Simulation summary

| Crystal | Case | Method | Remark | Result |
|---|---|---|---|---|
| germanium-doped GaP (F-43m) with a dopant concentration of 7.7×10²⁰ atoms/cm³ (3.12% of the phosphorus replaced) | periodic array of neutral dopants, at the undoped r2SCAN lattice, no spin-orbit coupling | DFT-r2SCAN | the same calculation in HSE06 missed its lab check | optical effective mass of the undoped host at the same hole concentration in the rigid-band approximation 0.456 m_0; unscreened plasma energy of the undoped host in the rigid-band approximation at the same hole concentration 1.53 eV |
| Cd-doped SiGe (F-43m, 6.25% of Ge sites substituted, 1.5×10²¹ cm⁻³) | ordered alloy, periodic array of neutral dopants, at the undoped r2SCAN lattice, no spin-orbit coupling | LAK on r2SCAN geometries | the same calculation in HSE06 missed its lab check | optical effective mass of the undoped host at the same hole concentration in the rigid-band approximation 0.405 m_0; unscreened plasma energy of the undoped host in the rigid-band approximation at the same hole concentration 3.16 eV |
| Sb-doped 2H-MoTe₂ (P63/mmc) with 2.08% of Te sites substituted (5.4×10²⁰ cm⁻³) | bulk layered crystal, periodic array of neutral dopants, at the undoped r2SCAN+rVV10 lattice, no spin-orbit coupling | HSE06 on r2SCAN+rVV10 geometries | this method missed its lab check | optical effective mass of the undoped host at the same hole concentration in the rigid-band approximation 1.12 m_0; unscreened plasma energy of the undoped host in the rigid-band approximation at the same hole concentration 0.814 eV |
| tin-doped GaP (F-43m) with a dopant concentration of 7.7×10²⁰ atoms/cm³ (3.12% of the gallium replaced) | periodic array of neutral dopants, at the undoped r2SCAN lattice, no spin-orbit coupling | TASK on r2SCAN geometries | the same calculation in HSE06 missed its lab check | rigid-band electron optical effective mass of the undoped host at equal carrier density 0.402 m_0; unscreened plasma frequency ħω_p (rigid-band model of the undoped host, same electron density) 1.63 eV |
| Br-doped 2H-MoSe₂ (P63/mmc) with 1% of Se sites substituted (3.2×10²⁰ cm⁻³) | bulk layered crystal, periodic array of neutral dopants, at the undoped r2SCAN+rVV10 lattice, no spin-orbit coupling | r2SCAN on r2SCAN+rVV10 geometries | the same calculation in HSE06 missed its lab check | rigid-band electron optical effective mass of the undoped host at equal carrier density 0.638 m_0; unscreened plasma frequency ħω_p (rigid-band model of the undoped host, same electron density) 0.835 eV |
| InAlP2 (P-4m2) with S on 3.12% of the P sites (6.8×10²⁰ cm⁻³) | ordered alloy, periodic array of neutral dopants, at the undoped r2SCAN lattice, no spin-orbit coupling | TASK on r2SCAN geometries | the same calculation in HSE06 missed its lab check; the sampled k-points may miss some valleys | electron optical mass in the jellium-doped pure host at equal carrier density 0.472 m_0; intraband plasma frequency of the pure host at equal electron doping with a homogeneous neutralizing background 1.41 eV |
| Hf-doped 2H-WSe₂ (P63/mmc) with 4.17% of W sites substituted (6.7×10²⁰ cm⁻³) | bulk layered crystal, periodic array of neutral dopants, at the undoped r2SCAN+rVV10 lattice, no spin-orbit coupling | LAK on r2SCAN+rVV10 geometries | the same calculation in HSE06 missed its lab check; the sampled k-points may miss some valleys | optical effective mass for the same hole doping modelled by a uniform neutralising background instead of dopants 0.842 m_0; bare plasma energy of the undoped host with the same number of holes in jellium 1.48 eV |
| Be-doped AlSb (F-43m, 6.25% of Al sites substituted, 1.1×10²¹ cm⁻³) | periodic array of neutral dopants, at the undoped r2SCAN+rVV10 lattice, no spin-orbit coupling | DFT-r2SCAN | the same calculation in HSE06 missed its lab check | optical effective mass of the undoped host at the same hole concentration in the rigid-band approximation 0.443 m_0; unscreened plasma energy of the undoped host in the rigid-band approximation at the same hole concentration 1.83 eV |
| Se-doped BAs (F-43m, 6.25% of As sites substituted, 2.3×10²¹ cm⁻³) | periodic array of neutral dopants, at the undoped r2SCAN lattice, no spin-orbit coupling | TASK on r2SCAN geometries | the same calculation in HSE06 missed its lab check | rigid-band electron optical effective mass of the undoped host at equal carrier density 0.388 m_0; unscreened plasma frequency ħω_p (rigid-band model of the undoped host, same electron density) 2.85 eV |